Simulation summary

Calculations on SrCuScTe3 (#63) with HSE06 yield a K_HSE06 of 42 GPa, a G_HSE06 of 18 GPa and an E (HSE06) of 48 GPa.
Calculations on chalcopyrite silver aluminum telluride with HSE06 yield a K_HSE06 of 45 GPa, a G_HSE06 of 18 GPa and an E (HSE06) of 48 GPa.
With HSE06, we obtain for Ca2LaGeN (#123) a K_HSE06 of 70 GPa, a G_HSE06 of 57 GPa and an E (HSE06) of 134 GPa.
Calculations on HfZr2Se6 (#164) with HSE06+D3 (remark: relaxed again to a c axis 7% shorter than its try's) yield a K_HSE06 of 43 GPa, a G_HSE06 of 32 GPa and an E (HSE06) of 77 GPa.
With HSE06, we obtain for HoRhO3 (#62) a K_HSE06 of 216 GPa, a G_HSE06 of 84 GPa and an E (HSE06) of 223 GPa.
Calculations on ilmenite-type zinc metagermanate with HSE06 yield a K_HSE06 of 190 GPa, a G_HSE06 of 61 GPa and an E (HSE06) of 164 GPa.
With HSE06, we obtain for ZnIn2GeO6 (#146) a K_HSE06 of 137 GPa, a G_HSE06 of 65 GPa and an E (HSE06) of 168 GPa.
With HSE06, we obtain for PbTi2SnO6 (#38) a K_HSE06 of 69 GPa, a G_HSE06 of 44 GPa and an E (HSE06) of 109 GPa.
Calculations on ZrNbO4F (#17) with HSE06 yield a K_HSE06 of 150 GPa, a G_HSE06 of 68 GPa and an E (HSE06) of 178 GPa.
Calculations on ScGeO (#129) with HSE06 yield a K_HSE06 of 94 GPa, a G_HSE06 of 28 GPa and an E (HSE06) of 77 GPa.
With HSE06, we obtain for Ba3Ta4O12 (#229) a K_HSE06 of 207 GPa, a G_HSE06 of 119 GPa and an E (HSE06) of 299 GPa.